Simulation summary

Crystal, Symmetry, Method, Bulk modulus B [GPa], lab value
BiTe2, "C2/m, No. 12", r²SCAN+rVV10, 24, -
AlB2, R-3m, r2SCAN, 180, AlB2 (P6/mmm): bulk modulus 170 GPa
TiB4, Immm, r2SCAN, 228, -
TiTaB2, "Pmc21, No. 26", PBEsol, 261, -
BiZrO4, "P-1, No. 2", r2SCAN, 116, -
YCo2B2, "I4/mmm, No. 139", PBEsol, 155, -
Sr2AuSi3, Fddd, r2SCAN, 70, -
Cu3In, "I4/mmm, No. 139", LDA, 149, -
LiIn4Se5, "I4/m, No. 87", r2SCAN, 56, -
Mg5Ni8O13, P3, r²SCAN+U, 194, -
LiBe2AlS4, "P21/c, No. 14", r2SCAN, 70, -
SrIn2O4, "Cmcm, No. 63", r2SCAN, 146, -
CuGa2AsSe2, "I-4m2, No. 119", r2SCAN, 70, -
BeAl2TiO6, Pnma, r2SCAN, 231, -
Zr4Al2C5, "P-3m1, No. 164", r2SCAN, 198, -
Rb2CdZn2GeTe6, "P212121, No. 19", r2SCAN, 27, -
CuP2, P21/c, r2SCAN, 99, -
CuNiTe2, "P-3m1, No. 164", r2SCAN, 91, -
Zn3TeSe2, Cc, r²SCAN+rVV10, 62, -
HgAsP, "C2221, No. 20", r²SCAN+rVV10, 31, -
ScZr2Rh2PtIn3, "Amm2, No. 38", LDA, 150, -
Pt2ThSe4, "P4/mnc, No. 128", r2SCAN, 75, -
Tb3HfS6, Pnnm, r²SCAN+rVV10, 94, -
CaW4C4, I4/m, PBEsol, 214, -